According to transition-state theory on r²SCAN+rVV10, the reaction [CH3O3S]* + Mo(CO)6 → [CH3O3S]Mo(CO)5* + CO at a full inhibitor layer of methanesulfonic acid (bound by MeSO3H + OH* → CH3SO3* + H2O; 3.4 per nm²) on amorphous SiO2 film surface with an areal OH density of 4.1/nm² (10 Pa gas pressure, 1.45 nm² cell) (remark: not checked against measurements; one patch of a glass that a learned potential made; the slab has a lower form; with estimated vibrations) has an Arrhenius activation energy E_a with the adsorbed state as initial state, T = 250 °C of 1.51 eV, a log10 of the attempt frequency for reaction from the adsorbed state in s⁻¹ at 250 °C of 12.9, a decadic logarithm of the rate coefficient in s⁻¹ for reaction out of the adsorbed state at 250 °C of -1.7, a log10 of the reverse rate constant in s⁻¹ at 250 °C of 7.9, an Arrhenius activation energy for product desorption into the gas phase at 250 °C of 0.09 eV and a log10 of the pre-exponential of the product desorption step in s⁻¹ at 250 °C of 13.5.
According to HSE06-D3(BJ)//r²SCAN+rVV10, the reaction Al* + 3 F* + 2 Zn(C2H5)2(g) → Al vacancy + AlF(C2H5)2(g) + 2 ZnF(C2H5)(g) at a top Al atom (originally bonded to 2 O and 2 F) on amorphous Al2O3 surface with an F coverage of 7.2 nm⁻² (lateral cell area of 1.11 nm²) (remark: r2SCAN+rVV10 missed its lab check on which materials etch; one patch of a glass that a learned potential made; the surface is metastable, as it has a lower form) has a ΔE_overall per atom removed of 4.52 eV.
According to PBEsol + Boltzmann transport with a constant relaxation time, SrPtSn (Pnma) (r2SCAN structure, axes b < a < c) (remark: the same calculation in r2SCAN missed its lab check on Hall coefficients for a constant mean free path; the mean Hall coefficient's sign depends on the scattering that is assumed) has a 295 K ordinary Hall coeff. (low field, B along a, − for electrons, + for holes) of 5.31 ×10⁻¹⁰ m³/C, an ordinary R_H (B ∥ b, B → 0, 295 K) of -2.23 ×10⁻¹⁰ m³/C, an ordinary Hall coefficient R_0 in the low-field limit (T = 295 K, H ∥ c, negative for electrons) of 2.92 ×10⁻¹⁰ m³/C and an ordinary Hall effect (OHE) coefficient averaged over orientations at 295 K (weak field, negative for electrons) of 2.00 ×10⁻¹⁰ m³/C.
At the PBE0-D3(BJ)//ωB97X-D3(BJ) level, the gas-phase dissociative electron attachment e⁻ + SiF3(OtBu) → SiF3 + OtBu⁻ (remark: not checked against measurements) shows a thermochemical threshold E_th(0 K) of 3.57 eV.
According to rev-vdW-DF2//r²SCAN+rVV10, the reaction C6H11O* + H2O → C6H12O + OH* at a full inhibitor layer of 3-hexyne (bound by hexyne + H* → C6H11*; 3.0 per nm²) on monoclinic ZrO2(-111), hydroxylated (4.5 bridging OH per nm²) (lateral cell area: 1.33 nm²) (remark: r2SCAN+rVV10 missed its lab check on layers' densities and losses; the top comes before the co-reactant splits) has an activation energy from the adsorbed state of 1.47 eV and an apparent barrier (transition state vs. separated reactants) of 0.37 eV.
According to ωB97M-V/SMD//B3LYP-D4, HF2⁻-mediated In–N bond scission in the InN model cluster In(OH)F(H2O)-NHIn(OH)2(H2O) in water (3 additional explicit water molecules, 1 M etchant, pathway in which the metal first binds the incoming group) (remark: this method missed its lab check; includes the metal's uptake of water; the metal may hold too few waters; forms with a further bridge, which can be much lower, were left out) has a G_rel of the product complex (25 °C, reference: infinitely separated reactants) of -50.5 kJ/mol.
At the DFT (r2SCAN) level, low-density amorphous InGaZnO4 (4.75 g/cm³) with an O vacancy (model 2 (168 atoms/cell), Fermi level at E_C, reservoir ½O2) (remark: a learned potential made the glass; not checked against measurements) shows a formation energy of the energetically most favourable site, charge +2 of 2.59 eV and a formation energy of the energetically most favourable site, charge 0 of 2.62 eV.
According to DFT (r2SCAN), Fe substituting for Ga at an a-type threading edge dislocation (TED) in GaN (P6_3mc, #186) (Burgers vector 1/3⟨11-20⟩, line along [0001], glide plane (1-100), core structure: 5/7 ring, one defect per 10.4 Å of line) has a nearest-neighbour distance of Fe in the bulk, charge state 0 of 1.97 Å, a Lowdin charge of Fe, bulk defect in charge state 0 of 1.57 e, a local magnetic moment of Fe in the bulk host, charge state 0 (Hirshfeld partitioning) of 3.91 Bohr magnetons and a V_rel in bulk (charge state 0) of 0.9 Å³.
According to a collision-limit estimate on ωB97M(2)//PBE0-D3(BJ), the gas-phase reaction [LaF3]2 → 2 LaF3 (remark: not checked against measurements) has a maximum possible log10 k∞ at 200 °C, k∞ in s⁻¹ of -6.0, a maximum possible log10 k∞ at 300 °C, k∞ in s⁻¹ of -1.6 and a maximum possible log10 k∞ at 400 °C, k∞ in s⁻¹ of 1.4.
At the transition-state theory on r²SCAN+rVV10 with PBEsol's prefactor level, a lone Ru adatom at an A step (square microfacet) of Ru(0001), with In at every third step-edge site (remark: this method missed its lab check on barriers; the adatom is metastable, as it's lower once it enters or rearranges the surface; the slab's magnetism may be an artefact; the added element's arrangement is assumed) shows an edge-diffusion jump rate per path along the base of the step at 25 °C of 5.4e-10 s⁻¹, an edge-diffusion jump rate per path along the base of the step at 100 °C of 1.5e-05 s⁻¹, an edge-diffusion jump rate per path along the base of the step at 250 °C of 1.8 s⁻¹ and an edge-diffusion jump rate per path along the base of the step at 400 °C of 1200 s⁻¹.
According to transition-state theory on optB88-vdW//r²SCAN+rVV10, the reaction Hf(NMe2)4 → C8H23HfN4* + H* (by C-H scission; Hf(NMe2)4 = tetrakis(dimethylamido)hafnium) at a full inhibitor layer of 2,2,6,6-tetramethyl-3,5-heptanedione (enol) (bound by Hthd → C11H19O2* + ½ H2; 1.3 per nm²) on clean tungsten (110) surface (10 Pa gas pressure, 1.48 nm² cell) (remark: not checked against measurements; other bonds change too; with estimated vibrations) has a log10 of the reverse rate constant in s⁻¹ at 250 °C of 5.5.
At the r²SCAN+rVV10 level, H-adsorbed Ni(100) (θ = 1.0 H/nm², initially adsorbate-free surface) (lateral cell area of 0.96 nm²) shows a mean net atomic charge (Bader) before modification, surface Ni that gains 1 added H neighbours of -0.01 e, an average Bader charge on surface Ni atoms with 1 added H, after surface modification of 0.05 e, a mean Ni–Ni back-bond length before modification, for back bonds that stay intact, surface Ni bonded to 1 of the added H of 2.428 Å and a mean d(Ni–Ni) of intact back bonds, post-modification, surface Ni with 1 added H of 2.435 Å.